Compound, Case, Theory, Smallest-magnitude principal value of the ¹³C hyperfine tensor [MHz], Middle principal component of the carbon-13 HFC tensor (ordered by magnitude) [MHz], Principal ¹³C hyperfine coupling constant of largest magnitude [MHz], Core-polarization contribution to the ¹³C isotropic hyperfine coupling constant [MHz]
4H-SiC, "C_Si-V_Si associate, 4H polytype, charge -1, spin 3/2, on the hexagonal site of Si and the quasi-cubic site of Si, about Cs symmetry, nucleus: C with 4 C at 1.57 to 1.69 Å, part of the defect, 1.57 Å from the atom with the most spin", HSE06 hybrid DFT, -9.21, -10.2, -10.3, 1.28